First-principles data

H-covered Si(001)-(2×1) with rebonded SB step edges, apart from the reacting sites, reaction SiH3Cl(g) → SiH2Cl* + H* (dissociative adsorption) at two neighbouring rebonded atoms at a step's foot (bare Si and bare Si), 4.73 nm² supercell
functional: transition-state theory on rev-vdW-DF2//r2SCAN+rVV10
remark: r2SCAN+rVV10 missed its lab check on barriers; a barrierless path may exist
log10 of the reaction rate per free site in s⁻¹ from the gas at 1 Torr and 1000 °C: 4.5

α-quartz SiO2(0001) with 9.7 F per nm², etch step (*O)SiF3 + FNO(g) → *ONO + SiF4(g) (FNO breaking the last Si-O back bond; once the site has reacted with 1 HF), 1.44 nm² cell
functional: transition-state theory on rev-vdW-DF2//r2SCAN+rVV10
remark: r2SCAN+rVV10 missed its lab check on barriers; a lower path may exist
log10 of the reaction rate per free site in s⁻¹ from the gas phase at 1 Torr and 25 °C: -16.3
log10 of the reaction rate per free site in s⁻¹ from the gas phase at 1 Torr and 250 °C: -9.3
log10 of the reaction rate per free site in s⁻¹ from the gas phase at 1 Torr and 600 °C: -5.4
log10 of the rate constant in s⁻¹ for reaction from the adsorbed state at 25 °C: -8.3
log10 of the rate constant in s⁻¹ for reaction from the adsorbed state at 250 °C: -0.4

a-Si3N4 surface at coverages of 4.3 nm⁻² for NH2 and 4.3 nm⁻² for NH, etch step (*N)2(*NH)Si(NH2) + H2O(g) → (*N)2(*NH)Si(OH) + NH3(g) (H2O replacing NH2), Si site with initial Si-N bond lengths of 1.71, 1.71, 1.81 and 1.85 Å, cleavage of the 1.71 Å bond, 1.16 nm² surface cell
functional: transition-state theory on HSE06-D3(BJ)//r2SCAN+rVV10
remark: r2SCAN+rVV10 missed its lab check on barriers; its edge-sharing tetrahedra may be unusually reactive; one patch of a glass that a learned potential made; one site of one small amorphous model; other bonds change too; the surface is metastable, as it has a lower form
log10 of the reaction rate per free site in s⁻¹ from the gas phase at 1 Torr and 25 °C: -14.8
log10 of the reaction rate per free site in s⁻¹ from the gas phase at 1 Torr and 250 °C: -7.7
log10 of the reaction rate per free site in s⁻¹ from the gas phase at 1 Torr and 600 °C: -3.8
log10 of the rate constant in s⁻¹ for reaction from the adsorbed state at 25 °C: -10.6
log10 of the rate constant in s⁻¹ for reaction from the adsorbed state at 250 °C: -1.0
log10 of the rate constant in s⁻¹ for reaction from the adsorbed state at 600 °C: 4.0

4H-SiC(0001) surface with each topmost Si atom terminated by one H atom, etch step (*C)3SiH + H2O(g) → (*C)2SiH(OH) + *CH (H2O breaking the Si-C back bond), cell area 0.98 nm²
functional: transition-state theory on RPBE//r2SCAN+rVV10
remark: r2SCAN+rVV10 missed its lab check on barriers; on the hexagonally stacked one of this polytype's two terraces
log10 of the reaction rate per free site in s⁻¹ from the gas phase at 1 Torr and 25 °C: -45.1
log10 of the reaction rate per free site in s⁻¹ from the gas phase at 1 Torr and 250 °C: -24.9
log10 of the reaction rate per free site in s⁻¹ from the gas phase at 1 Torr and 600 °C: -14.0